Simulation summary

* Ba2 O9 V3 (space group P2₁, monoclinic): r2SCAN+U density ρ 4.54 g/cc, decomposition energy ΔE_d (compound minus competing phases) -1 meV atom⁻¹
* Gd1 Na1 O4 Ti1 (space group Pbcm, orthorhombic): r2SCAN+U density ρ 5.47 g/cc, decomposition energy ΔE_d (compound minus competing phases) 15 meV atom⁻¹
* manganese(II) antimonate (space group P-31m, trigonal): r2SCAN+U density ρ 5.96 g/cc, decomposition energy ΔE_d (compound minus competing phases) 27 meV atom⁻¹
* Mo7 Ta1 (space group Immm, orthorhombic): DFT (r2SCAN) density ρ 11.13 g/cc, decomposition energy ΔE_d (compound minus competing phases) 3 meV atom⁻¹, E_coh per atom 5.99 eV/atom, N(E_F) 0.47 per eV per atom
* Ba1 Ca1 Te4 (space group P4/nbm, tetragonal): DFT (r2SCAN) density ρ 5.38 g/cc, decomposition energy ΔE_d (compound minus competing phases) 34 meV atom⁻¹, E_coh per atom 3.52 eV/atom
* GeAs2Te4 (space group R-3m), no spin: r2SCAN+rVV10 density ρ 6.32 g/cc, E_coh per atom 2.89 eV/atom; vs measured: GeAs2Te4 (trigonal, R-3m): density = 6.26 g/cm³ (X-ray density)
* Au3 In1 Pd1 (space group Cmcm, orthorhombic): DFT (r2SCAN) density ρ 15.40 g/cc, decomposition energy ΔE_d (compound minus competing phases) -3 meV atom⁻¹, E_coh per atom 3.60 eV/atom, N(E_F) 0.27 per eV per atom
* Ir1 Na1 S2 (space group R-3m, rhombohedral): DFT (r2SCAN) density ρ 6.53 g/cc, decomposition energy ΔE_d (compound minus competing phases) 16 meV atom⁻¹, E_coh per atom 4.38 eV/atom
* Mn1 Sc1 Si2 (space group Pbam, orthorhombic): DFT (r2SCAN) density ρ 4.36 g/cc, decomposition energy ΔE_d (compound minus competing phases) 7 meV atom⁻¹, E_coh per atom 4.74 eV/atom, N(E_F) 0.29 per eV per atom
* Ga3 Hf3 Nb2 (space group P6₃/mcm, hexagonal): DFT (r2SCAN) density ρ 10.52 g/cc, decomposition energy ΔE_d (compound minus competing phases) -60 meV atom⁻¹, E_coh per atom 5.59 eV/atom, N(E_F) 0.36 per eV per atom
* Ba1 K1 P1 (space group P-62m, hexagonal): DFT (r2SCAN) density ρ 3.49 g/cc, decomposition energy ΔE_d (compound minus competing phases) 62 meV atom⁻¹, E_coh per atom 2.92 eV/atom